First-principles data

Q: What does TASK on r²SCAN geometries give for InAs (F-43m) with F on 3.12% of the As sites (5.6×10²⁰ cm⁻³) (periodic array of neutral dopants, at the undoped r2SCAN+rVV10 lattice, site symmetry mm2, no spin-orbit coupling) (remark: not checked against measurements; other states lie between the host-like edges)?
A: The calculated shift in bandgap energy from the undoped to the doped crystal (host-like band edges) is 0.328 eV.

Q: What does ωB97M-V/SMD//B3LYP-D4 give for the first intermediate in the aqueous cleavage of the Si-O bond of Si(OH)3-OSi(NH2)3 (a cluster model of silicon oxynitride) by water (3 further explicit waters, in pure water, associative path; at this point: adduct)?
A: The WBI(Si–O_leaving) is 0.67, the q_IAO(central Si) is 1.88 e and the net atomic charge of the leaving O from IAO population analysis is -1.01 e.

Task: estimate the HSE06 result for the (C_O + V_O) complex in alpha-quartz SiO2 (No. 154) (total spin moment of 0 μB in the +2 charge state and 1 μB in the +1 charge state) (remark: an unsure charge correction; such energies were too low in their lab check).
Answer: Eem for electron capture at q = +2 (vertical, if radiative) 5.43 eV and vertical valence-band-to-defect transition energy, initial charge +2 2.40 eV

Task: estimate the r²SCAN ΔSCF on r²SCAN+rVV10 geometries result for a C atom (in C5HF6O2, which has no bond to the surface; bonded to 3 F and C; one of 2 alike) of reacted hexafluoroacetylacetone (enol) (split into C5HF6O2 (with no bond to the surface) and H (on O)) on hydroxylated α-Al2O3(0001) surface with 15.3 bridging OH groups per nm² (surface concentration Γ = 0.73 nm⁻²) (remark: not checked against measurements; other products may be lower).
Answer: core-level shift of C 1s with respect to the C bonded to 3 F and C in gaseous hexafluoroacetylacetone, averaged over 2 such atoms -2.43 eV, initial-state part of the C 1s shift (relative to C bonded to 3 F and C in gaseous Hhfac, a mean over 2 such atoms) -1.58 eV and final-state (screening) part of the C 1s shift (relative to C bonded to 3 F and C in gaseous Hhfac, a mean over 2 such atoms) -0.85 eV

Q: What does HSE06 give for the (O_N + V_B) complex in BN (No. 216) (charge -1, spin 1/2, about Cs symmetry, nucleus: N with 3 B at 1.51 to 1.52 Å, with the most spin)?
A: The p-orbital spin population in the atom's PAW sphere is 0.449 electrons.

Task: estimate the DD-PBE0 on HSE06 geometries result for the (La_Hf + Ta_Hf) complex in o-HfO2 (No. 29) (charge -3, spin 1/2, about C1 symmetry, nucleus: La with 8 O at 2.23 to 2.57 Å, part of the defect, 3.59 Å from the atom with the most spin) (remark: hardly checked against measurements for such a metal; the electron may be partly the host's own; the isotropic part lacks core polarization).
Answer: A_iso(¹³⁹La) 0.67 MHz and anisotropic ¹³⁹La hyperfine coupling constant b (A∥ = a + 2b) 0.58 MHz

Task: estimate the r²SCAN+rVV10 result for 2H-MoTe2:W (P63/mmc, [W] = 5.4×10²⁰ cm⁻³, 4.17% of Mo sites) (bulk layered structure, periodic neutral dopants, host r2SCAN+rVV10 lattice, Wyckoff site symmetry -6m2) (remark: not checked against measurements).
Answer: mean nearest-neighbour distance of tungsten 2.723 Å, displacement of the W atom from its ideal lattice site 0.00 Å and mean nearest-neighbour distance at the substitution site in the pristine host 2.722 Å

Q: What does LAK on r²SCAN geometries give for an O atom (bonded to 4 In at 2.14 to 2.43 Å) in a-In–Ga–Zn–O with cation ratio In:Ga:Zn = 10:1:1 (defect-free quenched configuration #5) (remark: such values missed their lab check; a learned potential made the glass)?
A: The electric quadrupole coupling constant C_Q of the O-17 nucleus is -1.97 MHz.

Task: estimate the HSE06 result for the point defect Ag_Si in beta-Si3N4 (No. 176) (charge +1, spin 2, about Cs symmetry, nucleus: N with 2 Si at 1.76 Å and 1 Ag at 2.03 Å, with the most spin) (remark: the ground state is unsure).
Answer: isotropic ¹⁴N hfcc 14.9 MHz, nitrogen-14 anisotropic hyperfine parameter (A∥ − a)/2 7.09 MHz, quadrupolar coupling constant CQ for nitrogen-14 2.96 MHz, asymmetry parameter of the electric-field-gradient (EFG) tensor 0.25, spin density integrated over the atom's Voronoi cell 0.928 electrons and s-projected spin magnetization within the atom's PAW sphere 0.032 electrons

Q: What does r²SCAN+rVV10 give for Al0.67Sc0.33N:Hf,C (layered hexagonal, planarity enforced, Hf = 8.33% of cations, C = 8.33% of anions) (relaxed lattice parameters and positions (zero stress), one Al28Sc16Hf4C4N44 SQS, no configurational averaging) (remark: not checked against measurements)?
A: The energy referenced to the wurtzite polymorph is 70.4 meV per formula unit.

Q: What does r²SCAN ΔSCF give for a hydroxyl's O at an O vacancy holding two H (charge +2) in a-InZnO (In:Zn = 1:2) (remark: a learned potential made the glass; without the cell's charged background, about 0.2 eV higher per unit of positive charge)?
A: The mean O 1s core-level binding-energy shift over 7 sites (relative to the O mean in the defect-free film) is 1.45 eV, the ΔBE(O 1s) relative to the O mean in the defect-free film (min of 7 sites) is 0.85 eV and the maximum ΔEB(O 1s) over 7 sites, referenced to the mean for O in the defect-free film is 1.95 eV.

Task: estimate the r²SCAN result for an O atom (bonded to 1 In, 1 Ga and 2 Zn; 2.76 Å from the defect) at an O vacancy with one H 2.4 Å away (charge -1; as H on metal; the missing O was bonded to 1 In, 1 Ga and 2 Zn; the metals nearest to the vacant site are Zn at 1.5 Å, Zn at 1.6 Å, In at 2.0 Å, Ga at 3.0 Å and Ga at 3.6 Å) in a-In–Ga–Zn–O with cation ratio In:Ga:Zn = 1:1:2 (remark: not checked against measurements; a learned potential made the glass; it may ionize in a larger cell; metals trap two of the electrons, and in HSE06 such forms are almost never as stable as charge +1; includes a lasting rearrangement of the glass; without the cell's charged background, about 0.2 eV higher per unit of positive charge; with the core hole its sign may differ).
Answer: O 1s binding energy shift in the initial-state approximation, relative to the O mean in the pristine film 0.18 eV and initial-state O 1s core-level shift (CLS) from the same atom's binding energy in the pristine structure 0.08 eV

Q: What does r²SCAN give for a regular Ge-Ge bond with added 2 H near the interface of GeO2 on Ge(001) (model 2) (0.0 Å into the Ge from interface 1) (remark: one site in one model; one charge is only metastable; the passivant doesn't stay bonded at the defect; the defect moves or rebonds away from this site; the same calculation in HSE06 missed its lab check)?
A: The +2/+1 CTL with respect to the VBM of Ge is -0.05 eV, the +2/0 CTL with respect to the VBM of Ge is -0.24 eV and the +1/0 CTL with respect to the VBM of Ge is -0.43 eV.

Q: What does r²SCAN+rVV10 give for the band of the antisymmetric C-H stretch of CH3 bonded to C (2 modes per cell) at the reacting site before the step Et* + H* → C2H6 (earlier: C2H6 dissociates at a bond to H) on bare Ru(0001) surface (cell area 1.0 nm²) (remark: not checked against measurements)?
A: The absolute IR intensity A per cell (E-field perpendicular to the surface) is 3.3 km/mol.

Q: What does rev-vdW-DF2 give for the reaction TaCp2(NH)* → TaCp2* + NH* on N-terminated ε-TaN(10-11)?
A: The tantalum-nitrogen distance in the activated complex (bond being broken) is 3.05 Å, the magnitude of the TS imaginary frequency with the slab atoms held fixed is 172 cm-1, the q_Bader(ads) at the TS is -1.05 e and the zero-point energy correction to the forward activation energy is -0.03 eV.

Task: estimate the r²SCAN result for Li on Zn's site next to Li on Zn's site in InGaZnO4 (P2/m) (with its cations ordered, net spin 0 μB at charge 0 and 1 μB at charge -1, in a metastable form at charge -1) (remark: less sure for a partly filled level; one charge would lose its carrier to a band; this method missed its lab check).
Answer: trap level Et − Ev (0/1-) -0.38 eV and trap depth Ec − Et (0/1-) 2.18 eV